Calculated properties

| Compound | Symmetry | Case | Functional | Remark | Result |
|---|---|---|---|---|---|
| CaCl2-type CaBr₂ | Pnnm, orthorhombic | +1% [010] uniaxial strain, lateral dimensions fixed | PBEsol | - | hole mass (harmonic mean over directions) 1.170 m_e; energy relative to the unstrained cell 0.223 meV/atom; uniaxial stress, positive in tension 0.315 GPa |
| monoclinic Nb₂TaK₃O₉ | Cm, monoclinic | - | PBE | doubtful | hole mass (harmonic mean over directions) 1.574 m_e |
| Pb₃CdO₄ | - | atomically thin sheet | RPBE | doubtful | hole mass (harmonic mean over directions) 2.174 m_e |
| tetragonal ordered Ge₀.₂Si₀.₈C | I4̄, tetragonal | - | GFN1-xTB (tight binding) | - | hole mass (harmonic mean over directions) 0.702 m_e; shear modulus (Hill average) 132.0 GPa; Young's modulus (Hill average) 323.5 GPa; elastic constant C11 346.6 GPa; elastic constant C12 107.0 GPa |
| orthorhombic Al₂Ga₄P₅As | Pmm2, orthorhombic | - | PBEsol | - | hole mass (harmonic mean over directions) 0.233 m_e |
| orthorhombic ordered Ga₀.₇₅Al₀.₂₅P | Amm2, orthorhombic | under biaxial strain of +2% in the (001) plane | PBE | - | hole mass (harmonic mean over directions) 0.219 m_e; energy relative to the unstrained cell 6.546 meV/atom; mean in-plane stress, positive in tension 2.467 GPa |
| monoclinic ZrHfMg₄O₈ | C2/m, monoclinic | in the unit cell of Mg₄HfTiO₈ | r2SCAN | doubtful | hole mass (harmonic mean over directions) 1.819 m_e |
| tetragonal InSc₂YN₄ | I4̄m2, tetragonal | ε_[110] = +1.6%, uniaxial | PBEsol | - | hole mass (harmonic mean over directions) 0.375 m_e; energy relative to the unstrained cell 2.877 meV/atom; uniaxial stress, positive in tension 4.771 GPa |
| rhombohedral NbTaLi₂O₆ | R3̄, rhombohedral | ε_[0001] = +1.5%, uniaxial | PBE | - | hole mass (harmonic mean over directions) 1.905 m_e; energy relative to the unstrained cell 1.567 meV/atom; uniaxial stress, positive in tension 3.271 GPa |
| cubic ordered Mg₀.₇₅Cd₀.₂₅O | Pm3̄m, cubic | under biaxial strain of +2% in the (001) plane | GLLB-SC | - | hole mass (harmonic mean over directions) 0.666 m_e |
| rhombohedral SnGeSTe | R3m, rhombohedral | shear strain of +2.25% between the [11̄00] and [0001] directions | optB88-vdW | - | hole mass (harmonic mean over directions) 0.128 m_e |
| monoclinic Al₆PAs₅ | Pm, monoclinic | -4.5% biaxial (001) strain at constant perpendicular cell length | r2SCAN | - | hole mass (harmonic mean over directions) 0.303 m_e; energy relative to the unstrained cell 62.15 meV/atom; mean in-plane stress, positive in tension -10.77 GPa |